DFT results

[r2SCAN+rVV10] fluorinated beta-Ga₂O₃(010), 11.6 F/nm², ligand transfer F* + Zn(C2H5)2 → C2H5* + ZnF(C2H5), which hands C2H5 to a top Ga atom (originally bonded to 3 F and 2 O), 1.37 nm² surface cell (remark: not checked against measurements; the surface is metastable, as it has a lower form): ΔE_rxn (separated reactants → adsorbed products, before desorption) = -2.08 eV, energy change of reaction at infinite separation of reactants and products, using the lowest-energy form of the surface found = -0.28 eV
[r2SCAN+rVV10] bare Ru(0001), reaction [C3H8N]* + HfCp(NMe2)3 → NMe2* + [C3H8N]Hf(C5H5)(NMe2)2* (HfCp(NMe2)3 = (cyclopentadienyl)tris(dimethylamido)hafnium) at a full inhibitor layer of trimethylamine (bound by NMe3 → C3H8N* + ½ H2; 3.2 per nm²), 1.57 nm² cell (remark: not checked against measurements): reaction energy with the products still adsorbed, referenced to the separated reactants = 0.61 eV
[RPBE//rev-vdW-DF2] ring-opening step cyclo[C(C)CCHCHCH]* -> CCHCHCHCC* on the Rh(111) surface (remark: not checked against measurements): reaction energy with each species adsorbed separately = -0.63 eV
[RPBE//rev-vdW-DF2] the reaction Mo(acac)3* + O* → Mo(CH3C(O)CC(CH3)O)(acac)2* + OH* on Mo(110), acac: acetylacetonate (remark: this method puts whole depositions too far uphill): reaction energy with each species adsorbed separately = 1.15 eV
[RPBE//rev-vdW-DF2] reaction Ti(N(CH3)2)2* + H* → Ti(N(CH3)2)* + HN(CH3)2* on Si/Ti-terminated Ti5Si3(0001) (remark: this method puts whole depositions too far uphill; its magnetic state may differ from rev-vdW-DF2's; the program warned about an electronic state): reaction energy with each species adsorbed separately = 1.24 eV
[r2SCAN+rVV10] a-TiO₂ (4.1 OH/nm²), reaction Hf(NMe2)4 → Hf(NMe2)3* + NMe2* (Hf(NMe2)4 = tetrakis(dimethylamido)hafnium), 1.46 nm² supercell (remark: not checked against measurements; one patch of a glass that a learned potential made): reaction energy with the products still adsorbed, referenced to the separated reactants = -1.56 eV
[rev-vdW-DF2] scission of surface-bound CHC(C)C into surface-bound CCC and CH on Ni(111) (remark: not checked against measurements): reaction energy with each species adsorbed separately = -0.46 eV
[rev-vdW-DF2] surface dissociation step HN(CH₃)₂* + * → CH₃NHCH₂* + H* on Al/Co-terminated CoAl(110) (remark: not checked against measurements): reaction energy with each species adsorbed separately = -0.37 eV
[RPBE//rev-vdW-DF2] surface reaction AlH₂Cl_ads → AlH₂_ads + Cl_ads on single-crystal Ir(111) (remark: this method puts whole depositions too far uphill; a bond is so stretched that an adsorbate may be little more than its pieces): reaction energy with each species adsorbed separately = 1.41 eV
[rev-vdW-DF2] the reaction Ti(NH)F2* → TiF2* + NH* on N/Ti-terminated TiN(100) (remark: this method puts whole depositions too far uphill): reaction energy with each species adsorbed separately = 1.77 eV
[rev-vdW-DF2//r2SCAN+rVV10] a-SiO₂ (4.1 OH/nm²), reaction [C4H9O3P]H* + MoO2Cl2 → [C4H9O3P]MoO2Cl* + HCl at a full inhibitor layer of butylphosphonic acid (bound by BuPO3H2 + OH* → PC4H10O3* + H2O; 3.4 per nm²), 1.45 nm² supercell (remark: not checked against measurements; a chelated product may be lower; one patch of a glass that a learned potential made; the slab has a lower form): reaction energy with the products still adsorbed, referenced to the separated reactants = -0.24 eV, net reaction energy with reactants and products at infinite separation = -0.15 eV
[optB88-vdW//r2SCAN+rVV10] a-HfO₂ (6.7 OH/nm²), reaction [C4H9O3P]H* + Hf(OtBu)4 → [C4H9O3P]Hf(OtBu)3* + tBuOH (Hf(OtBu)4 = tetrakis(tert-butoxo)hafnium) at a full inhibitor layer of butylphosphonic acid (bound by BuPO3H2 + OH* → PC4H10O3* + H2O; 3.3 per nm²), less one molecule per cell,, 1.19 nm² supercell (remark: not checked against measurements; one patch of a glass that a learned potential made; other bonds change too): reaction energy with the products still adsorbed, referenced to the separated reactants = -1.57 eV, net reaction energy with reactants and products at infinite separation = -0.58 eV
[ωB97M-V//r2SCAN+rVV10] (3 NH₂ + 1 NH₃) per 4 top Al atoms on AlN(0001), reaction N-H* + MoO2(acac)2 → N-MoO2(acac)* + Hacac (MoO2(acac)2 = bis(acetylacetonato)dioxomolybdenum), 1.00 nm² supercell (remark: not checked against measurements; the polar slab has an unscreened field): ΔE, separated reactants → separated products, annealed surface = -0.09 eV
[r2SCAN+rVV10//rev-vdW-DF2] the reaction BC* → B* + C* on Al-terminated RuAl(100) (remark: not checked against measurements): reaction energy with each species adsorbed separately = 1.73 eV
[optB88-vdW//rev-vdW-DF2] reaction Al(iPr-amd)I* → Al(iPr-amd)* + I* on Al-terminated θ-CuAl2(001), iPr-amd: N,N'-diisopropylacetamidinate (remark: this method puts whole depositions too far uphill): reaction energy with each species adsorbed separately = 0.37 eV
[optB88-vdW//r2SCAN+rVV10] bare copper(111), reaction [C2H5O]* + Hf(OtBu)4 → OtBu* + [C2H5O]Hf(OtBu)3 (Hf(OtBu)4 = tetrakis(tert-butoxo)hafnium) at a full inhibitor layer of ethanol (bound by EtOH → C2H5O* + ½ H2; 4.7 per nm²), 1.48 nm² supercell (remark: not checked against measurements; a surface atom is drawn up, over an unknown barrier): net reaction energy with reactants and products at infinite separation = 1.02 eV
[optB88-vdW//r2SCAN+rVV10] amorphous Al2O3 with 7.2 OH per nm², reaction O-H* + MoO2Cl2 → O-MoO2Cl* + HCl at a full inhibitor layer of butyltrihydroxysilane (bound by Si(nBu)(OH)3 + OH* → SiC4H11O3* + H2O; 3.6 per nm²), less one molecule per cell,, 1.11 nm² cell (remark: not checked against measurements; one patch of a glass that a learned potential made; the separated products may be too high; the slab has a lower form): net reaction energy with reactants and products at infinite separation = -0.44 eV
[optB88-vdW//rev-vdW-DF2] the reaction CH2CCH2* → CH2CCH* + H* on Si-terminated MnP-type RhSi(011) (axes b < a < c) (remark: not checked against measurements): reaction energy with each species adsorbed separately = 0.42 eV
[r2SCAN+rVV10] clean Ge-terminated Si(001)-(2×1), reaction In (adatom) + Ge (top layer) → In (top layer) + Ge (adatom) (an adatom's exchange into the top layer), 2.36 nm² surface cell (remark: not checked against measurements): net energy change on reaction, ΔE = 1.10 eV, ΔE to the best-site product found = 0.85 eV
[RPBE//rev-vdW-DF2] the reaction Sc(C2H4)I2* → ScI2* + C2H4* on Al/Sc-terminated Al3Sc(111) (remark: this method puts whole depositions too far uphill): reaction energy with each species adsorbed separately = 0.03 eV
[optB88-vdW//rev-vdW-DF2] CHNH* dissociation into CH* and NH* on the Co/Si-terminated CoSi₂(110) surface (remark: not checked against measurements): reaction energy with each species adsorbed separately = -0.49 eV
[r2SCAN+rVV10] otherwise adsorbate-free Si(001)-(2×1), reaction Cl* + H* → HCl(g) (recombinative desorption) at neighbouring atoms of two dimers in one row (Si-Cl and Si-H), 2.36 nm² surface cell (remark: not checked against measurements): reaction energy ΔEr to the isolated products = 2.80 eV
[RPBE//rev-vdW-DF2] Al(CH₃CH(CH₂)CH₃)3* + TiCl₄* → Al(CH₃CH(CH₂)CH₃)3Cl* + TiCl₃* on the Al-terminated Al₃Ti(110) surface (remark: this method puts whole depositions too far uphill): reaction energy with each species adsorbed separately = -0.07 eV
[RPBE//r2SCAN+rVV10] bare C54 TiSi₂(001) surface, reaction Mo(NtBu)2(NMe2)2 → Mo(NtBu)2(NMe2)* + NMe2* (Mo(NtBu)2(NMe2)2 = bis(tert-butylimido)bis(dimethylamido)molybdenum), 1.57 nm² supercell (remark: not checked against measurements; other bonds change too; the slab has a lower form): ΔE, separated reactants → adsorbed products, annealed surface = -1.43 eV
[rev-vdW-DF2//r2SCAN+rVV10] clean Si(001)-(2×1) surface, εxx = εyy = −3.0%, reaction Sn (second layer) + Si (top layer) → Sn (top layer) + Si (second layer) (direct exchange between the top two layers; the two bonded atoms swap places directly, with no adatom or vacancy to help), 2.22 nm² surface cell (remark: not checked against measurements): net energy change on reaction, ΔE = -0.87 eV
[r2SCAN+rVV10] CaMgSi₂O₆ (amorphous), reaction Mg-O + H2O → Mg-OH + H-O of one molecule with one Mg-O bond, at one 1.91 Å bond picked as typical, with the attacked Mg bonded to 4 O, and the leaving O to 1 Si, 1 Mg and 1 Ca at angles of 98° and 142° to the bond (remark: this method missed its lab check on reaction energies; a learned potential made the glass; other bonds change too; the search is unsure in glasses with a metal; the attacked bond doesn't fully break): product-state energy with the free molecule plus empty glass as the zero of energy (negative = more stable) = 0.62 eV
[r2SCAN+rVV10//rev-vdW-DF2] the reaction PtCl2* + H* → PtCl* + HCl* on Si-terminated PtSi(011) (axes b < a < c) (remark: this method puts whole depositions too far uphill): reaction energy with each species adsorbed separately = 1.66 eV
[r2SCAN+rVV10] Si0.5Ge0.5(100)-(2×1), with one H on each dimer atom, etch step (*Ge)2(*GeH)SiH + F2(g) → (*Ge)2SiHF + *GeHF (F2 breaking the Si-Ge dimer bond), at a site where one Si atom starts bonded to H at 1.49, Ge at 2.38, Ge at 2.39, Ge at 2.44 Å, 1.22 nm² cell (remark: not checked against measurements; one random arrangement of the alloy): product energy with respect to the separated reactants = -7.08 eV, E_rxn at the lowest-energy site found, separated reactants → product = -7.23 eV
[optB88-vdW//rev-vdW-DF2] reaction Me-amd* → CH3NC(CH3)NCH2* + H* on Co/Si-terminated CoSi(100), Me-amd: N,N'-dimethylacetamidinate (remark: not checked against measurements): reaction energy with each species adsorbed separately = 0.44 eV
[r2SCAN on r2SCAN+rVV10 geometries] amorphous HfSiO4, reaction Hf-O + H2 → Hf-H + H-O of one molecule with one Hf-O bond, at one 1.94 Å bond picked for a low transition state and for a low product, with the attacked Hf bonded to 7 O, and the leaving O to 2 Hf at an angle of 122° to the bond (remark: the same calculation in r2SCAN+rVV10 missed its lab check on reaction energies; a learned potential made the glass; other bonds change too; the search is unsure in glasses with a metal; the attacked bond doesn't fully break): product-state energy with the free molecule plus empty glass as the zero of energy (negative = more stable) = 0.28 eV
[rev-vdW-DF2] *SiH₃Cl → *SiH₃ + *Cl on Mo₅Si₃(110) (Si-terminated) (remark: not checked against measurements): reaction energy with each species adsorbed separately = -0.87 eV
[ωB97M-V//r2SCAN+rVV10] a-InGaZnO₄ with 6.9 OH/nm², etch step *Ga + *OH + HF(g) + HF(g) → *Ga-F + HF(g) + H2O(g) (HF turning OH into H2O, with a second HF as the proton's relay, with its F going to Ga), 1.16 nm² surface cell (remark: not checked against measurements; one patch of a glass that a learned potential made; the product is barely a minimum; the surface is metastable, as it has a lower form): ΔE_rxn (separated reactants → adsorbed products, before desorption) = -1.73 eV, desorption energy (E_des) of both product molecules = 1.40 eV